DFT results

Formula, Method, Shortest bond from adsorbate C to surface Rh [Å], Longest C-H bond length within the adsorbate [Å], Longest C-C bond length within the adsorbate [Å], C-O bond length within the adsorbate [Å], O-H bond length within the adsorbate [Å]
CH2C(CH)OH adsorbed on Rh(111), rev-vdW-DF2, 2.01, 1.12, 1.47, 1.37, 0.98